First-principles data

DFT (PBEsol) gives the m-HfO2(-111)-supported Mo_5 cluster (bare support) (no chemical reaction with the support) (remark: the same calculation in r2SCAN+rVV10 missed its lab check) an energy of the heaped or upright form less the flat-lying form of -0.93 eV.
HSE06 on r2SCAN+rVV10 geometries predicts that polar o-Hf0.5Zr0.5O2 with 6.25% of the cations replaced by Gd and 1.56% of the O sites left vacant as compensation (uniform switching through the tetragonal structure, (001) film, ε_biax = -1%, one quasirandom Hf15Zr15Gd2O63 cell) (remark: 4f levels left out) has a calculated band-gap energy (at the transition state) of 5.22 eV.
harmonic transition-state theory on RPBE//rev-vdW-DF2 predicts that the formation of CH2* and CH* from CH2CH* on (021)-oriented C49-TiSi2 with silicon termination (axis convention a < c < b) (remark: the barrier may be too low, as DFT didn't follow the whole path) has a lg(k_fwd/s⁻¹) at 200 °C of 3.1, a lg(k_fwd/s⁻¹) at 300 °C of 4.8, a lg(k_fwd/s⁻¹) at 400 °C of 6.0 and a common logarithm of the rate constant of the back reaction in s⁻¹ per site, at 300 °C and unit coverages of 2.1.
PBEsol ΔSCF on r2SCAN+rVV10 geometries predicts that a C atom (in C3H9Si; bonded to 3 H and Si, and to Mo of the surface; one of 2 alike) of the adsorbed product of the step SiHMe3 → SiMe3* + H* on clean Mo(110) surface (areal coverage of 0.89 per square nanometer) (remark: its lab check passed, but had no case like this; the product may have lower forms) has a C 1s core-level binding energy (CLBE, Fermi-level reference, aligned to one measured peak) of 283.96 eV.
rev-vdW-DF2 predicts that Si-terminated TiSi(210) (unit cell with b < c < a) with an adsorbed layer of CO (lateral cell area: 0.97 nm²) has a Φ(θ = 6.2 nm⁻²) of 5.61 eV, a mean Bader charge per adsorbate at 6.2 per nm² of -0.31 e, a Φ(θ = 8.2 nm⁻²) of 5.79 eV, a mean Bader charge per adsorbate at 8.2 per nm² of -0.31 e, a Φ(θ = 9.2 nm⁻²) of 5.90 eV and a mean Bader charge per adsorbate at 9.2 per nm² of -0.32 e.
a collision-limit estimate on CCSD(T)//PBE0-D3(BJ) gives the gas-phase reaction [Al(SiH3)3]2 → 2 Al(SiH3)3 (remark: not checked against measurements; at the collision or kT/h limit) a log10(k∞,max/s⁻¹) at 400 °C of 13.1.
RPBE ΔSCF on r2SCAN+rVV10 geometries predicts that a C atom (bonded to 2 H and 2 C; one of 2 alike) of intact adsorbed Ru(EtCp)2 on Ru(0001) with a quarter monolayer of atomic oxygen adsorbed at hcp hollows in a (2×2) arrangement (areal coverage of 0.99 per square nanometer) (remark: not checked against measurements) has a core-level C 1s binding-energy shift (relative to C bonded to 2 H and 2 C in gaseous Ru(EtCp)2, after adding the adsorbate-free surface's work function) of -0.39 eV.
r2SCAN+rVV10 predicts that an unsupported (101) slab of rutile TiO2 (space group P42/mnm) containing 6 cation layers (clean slab with optimized in-plane lattice vectors, areas as cleaved) (remark: not checked against measurements; the k-mesh can miss a band edge) has an electron affinity from the bulk CBM, averaged over both surfaces of 4.70 eV.
r2SCAN + T-matrix and Boltzmann transport gives a Be substitutional on Al in cubic AlP (charge -1, defect conc. 1E20 cm-3, w/o free-carrier scattering) (remark: this method missed its lab check on dopants that give free carriers; the defect's scattering is probably a little low) a lattice thermal conductivity at 300 K with defect scattering from force-constant changes only of 97.7 W m⁻¹ K⁻¹.
rev-vdW-DF2 predicts that CO2(ads) → CO(ads) + O(ads) on Si-terminated CoSi2(111) (remark: the barrier may be too low, as DFT didn't follow the whole path) has a carbon-oxygen distance in the activated complex (bond being broken) of 1.75 Å, a ν‡ (magnitude of the imaginary frequency, fixed slab) of 142 1/cm, a net charge on the adsorbate at the saddle point (Bader partitioning) of -1.51 e and a ZPE difference between transition state and initial state of -0.06 eV.
HSE06 on r2SCAN geometries gives an O atom (bonded to 1 In, 1 Ga and 2 Zn; 3.46 Å from the defect) at interstitial H (charge -1; as H on metal; nearest metals Zn at 1.8 Å, Ga at 1.8 Å, In at 2.1 Å, In at 2.7 Å and Zn at 3.1 Å) in amorphous InGaZnO4 (remark: such values missed their lab check; a learned potential made the glass; usually not the lowest form at this charge) a ¹⁷O C_Q of -1.71 MHz.
r2SCAN meta-GGA gives an In atom (with a share of the trapped electrons; neighbours O at 2.08, 2.11 and 2.13 Å; nearest metal Zn at 2.63 Å; 3.43 Å from the defect) at interstitial H (charge -1; as a hydroxyl; nearest metals Zn at 2.3 Å, Zn at 2.3 Å, Zn at 2.5 Å, In at 2.7 Å and In at 3.1 Å) in amorphous In-Ga-Zn oxide (In:Ga:Zn = 4:2:3) (remark: such values missed their lab check, which had only other elements; a learned potential made the glass; it may ionize in a larger cell; metals trap two of the electrons, and in HSE06 such forms are almost never as stable as charge +1) a C_Q (e²qQ/h) of ¹¹⁵In of 168 MHz and an electric-field-gradient (EFG) asymmetry η of 0.73.
DFT-LDA gives polar orthorhombic (Pca21) ZrO2 with Y on 12.5% of the cation sites and W on 6.25% of the cation sites (stress-free, one quasi-random Zr26Y4W2O64 cell) (remark: not checked against measurements) an a-axis length of 5.236 Å, a cell length b of 5.041 Å and a c lattice parameter of 5.056 Å.
ωB97X-D3(BJ) gives gaseous MoO2(OMe)2⁺ (doublet, cation of: dimethoxodioxomolybdenum) a shortest centre–ligand Mo–O bond distance of 1.645 Å, a longest center-to-ligand Mo–O distance of 1.851 Å, a smallest O–Mo–O valence angle of 103 ° and a widest angle at molybdenum between two Mo–O bonds of 111 °.
RPBE gives substitutional Cl on Mo sites at the MoSi2(110)/TaN(0001) interface (tetragonal MoSi2, Ta-terminated WC-type TaN) (areal solute density 1/0.71 nm⁻², commensurate 4:9 surface cells, θ = 0.1°, ε(TaN) = 2.8%, 2.5%) (remark: not checked against measurements; an idealized interface, with no sites tried inside the TaN) a ΔE_seg for the lowest-energy segregation site, bulk MoSi2 substitutional reference (negative = attractive) of -2.92 eV.
ωB97X-D3(BJ) predicts that the gas-phase ligand exchange Ru(C2H5)Cp(CO)2 + AlH3 → RuHCp(CO)2 + AlH2(C2H5) has a d(Ru–H) of the new bond in the first product of 1.58 Å, a Ru–H Mayer bond order in the first product (new bond) of 0.82, a Hirshfeld charge of Ru in the first product of 0.26 e, a r(Al–C) for the bond formed in the second product of 1.95 Å, a BO_Mayer(Al–C) of the new bond in product 2 of 1.03 and a Hirshfeld atomic charge of Al in the second reaction product of 0.51 e.
one-shot HSE06 on r2SCAN+rVV10 orbitals and geometries gives a free-standing (001) slab of monoclinic (P21/c) Hf0.5Zr0.5O2 with 12 cation layers (alternately stacked hafnium and zirconium planes, uncoated) (remark: not checked against measurements; the k-mesh can miss a band edge) an electron affinity from the bulk band edge for the surface with the higher vacuum level of 3.03 eV and a depth of the bulk conduction band minimum below vacuum on the lower-vacuum-level side of 2.74 eV.
detailed balance with unit sticking on r2SCAN+rVV10//rev-vdW-DF2 predicts that HCl on Al-terminated Al3Ta(110) (remark: the same calculation in rev-vdW-DF2 missed its lab check on binding energies) has a log10 of the desorption rate constant in s⁻¹ at 200 °C of 11.3, a log10 of the desorption rate constant in s⁻¹ at 300 °C of 11.7 and a log10 of the desorption rate constant in s⁻¹ at 400 °C of 11.9.
r2SCAN meta-GGA predicts that an O atom (bonded to 1 Ga and 3 Zn; to 1 Ga and 2 Zn without the defect; 2.68 Å from the defect) at an O vacancy holding one H (charge -1; as H on metal; the missing O was bonded to 2 Ga and 1 Zn; nearest metals Ga at 1.9 Å, Zn at 1.9 Å, Ga at 2.4 Å, Zn at 3.2 Å and Ga at 3.3 Å) in a-Ga-Zn-O (cation ratio Ga:Zn = 1:1) (remark: such values missed their lab check; a learned potential made the glass; metals trap two of the electrons, and in HSE06 such forms are almost never as stable as charge +1) has a ¹⁷O C_Q of 2.46 MHz and an electric-field-gradient (EFG) asymmetry η of 0.85.
detailed balance with unit sticking on optB88-vdW//rev-vdW-DF2 gives an AlClF2 adsorbate on γ-phase TiAl(110) with Al termination (remark: the same calculation in rev-vdW-DF2 missed its lab check on binding energies) a log10 of the desorption rate constant in s⁻¹ at 200 °C of -6.0, a log10 of the desorption rate constant in s⁻¹ at 300 °C of -2.0 and a log10 of the desorption rate constant in s⁻¹ at 400 °C of 0.8.
one-shot HSE06 on r2SCAN+rVV10 orbitals and geometries predicts that a free-standing (-111) slab of monoclinic (P21/c) Hf0.5Zr0.5O2 with 6 cation layers (Hf and Zr in alternate planes, bare, doped with 1 Ti for Hf per 44 Å² cell, dopants in the second cation layer) (remark: not checked against measurements; the k-mesh can miss a band edge) has an ionization energy (IE) on the side nearer the dopant atoms of 7.60 eV, an ionization energy at the surface far from the dopants of 7.55 eV, an electron affinity of the surface near the dopants of 2.79 eV, a χ (surface far from the dopants) of 2.74 eV and a calculated band-gap energy (counting any surface states) of 4.80 eV.
r2SCAN+rVV10 predicts that the band of the bend of GeH bonded to Ge and two Si (the lower in wavenumber of 2 such; one mode per cell) at the reacting site after the step H2O(g) → OH* + H* (at the two atoms of one dimer (bare Ge and bare Ge)) on Si(001)-2×1 with all other surface sites capped by H (A_cell = 2.4 nm²) (remark: not checked against measurements; this method's intensities are noisy on Si and Ge, and weak ones by twofold or more; the product may have lower forms) has an absolute IR intensity A per cell (E-field perpendicular to the surface) of 0.8 km/mol.
r2SCAN with spin–orbit coupling predicts that Zr5GeSb3 (P6_3/mcm) (DFT-r2SCAN optimised crystal structure) has an a-axis ρ₀λ figure of merit in the constant-mean-free-path approximation of 33.0 ×10⁻¹⁶ Ω m², a ρ₀λ product along c (constant mean free path approximation) of 18.5 ×10⁻¹⁶ Ω m² and a ρ·λ (constant-MFP model, with ρ taken as 3/Tr σ) of 26.1 ×10⁻¹⁶ Ω m².
ωB97M-V//ωB97X-D3(BJ) predicts that the gas-phase dissociative ionization e⁻ + TiCl3(OMe) → TiCl2(OMe) + Cl⁺ + 2 e⁻ (remark: not checked against measurements) has a reaction threshold energy from thermochemistry at 0 K of 16.77 eV.
RPBE on r2SCAN geometries gives Co migration by the vacancy mechanism in ZrB2 (P6/mmm) (on Zr's site, paired with a vacancy of Zr) (remark: the same calculation in r2SCAN missed its lab check; may not be converged with the cell's size; an upper bound; a lower path may be missing) an extrinsic diffusion activation energy (fixed vacancy concentration) of 4.16 eV.
rev-vdW-DF2 gives the reaction Al(acac)(CH3)* → Al(acac)* + CH3* on Cu(111) (acac: acetylacetonate) (remark: this method missed its lab check) an activation energy from the adsorbed reactant of 1.12 eV.
harmonic transition-state theory on r2SCAN+rVV10//rev-vdW-DF2 predicts that AlFI2(ads) → AlFI(ads) + I(ads) on RhAl(110) with mixed Al/Rh termination (remark: the same calculation in rev-vdW-DF2 missed its lab check on barriers; a pose with a barely broken bond is lower) has a common logarithm of the rate constant of the back reaction in s⁻¹ per site, at 300 °C and unit coverages of 10.4.
DD-RSH-CAM predicts that a Mg substitutional on Si in Si2CN4 (Aea2) has an E_ZPL (electron capture, initial charge -1) of 4.89 eV, a relaxation energy E_rel (electron capture, initial charge -1) of 1.25 eV, a mean phonon energy ħω for electron capture at q = -1 of 103 meV, a S (Huang–Rhys, lower bound) for e⁻ capture at q = -1 of 12.1, a classical ΔE_b for nonradiative electron capture at charge -1 of 2.64 eV and an emission peak energy for radiative electron capture in charge state -1 of 3.64 eV.
HSE06 ΔSCF on r2SCAN+rVV10 geometries predicts that a C atom (bonded to 3 H and N; one of 6 alike) of gaseous tris(dimethylamino)phosphine (P(NMe2)3) (single molecule in vacuum) has an E_B(C 1s) (E_vac = 0, calibrated to one experimental line) of 291.03 eV and a ΔE_B(C 1s) relative to C bound to 4 H in CH4(g) of 0.19 eV.
RPBE//rev-vdW-DF2 gives W(CH3)3(CH)* dissociation into W(CH3)3* and CH* on W(110) an activation energy from the adsorbed reactant of 0.70 eV.
DLPNO-CCSD(T)/CBS//B3LYP-D4 plus ωB97M-V/SMD solvation predicts that the aqueous reaction Si(CH3)3(OSi(OH)3) + NH3 → Si(CH3)3(NH2) + Si(OH)4 (undissociated molecules at 1 mol/L in pure water, no explicit solvent) (remark: checked against only a few measurements) has a free energy of reaction ΔG_r (T = 25 °C) of 57.8 kJ/mol.
r2SCAN meta-GGA predicts that substitutional Bi on the Rh site at the maximum of the generalized stacking fault energy (GSFE) curve for 1/6[11-2] slip on the (111) plane in Rh (Fm-3m) has a bismuth Bader net charge at the nearest site to the fault plane of 0.66 e, a distance between bismuth and its closest atom, for Bi on the site nearest the fault plane of 2.708 Å, a Q_Bader(Bi), far from the fault of 0.68 e, a nearest-neighbor distance of Bi far from the fault of 2.749 Å and a defect relaxation volume away from the fault, in the bulk-like region of 8.8 Å³.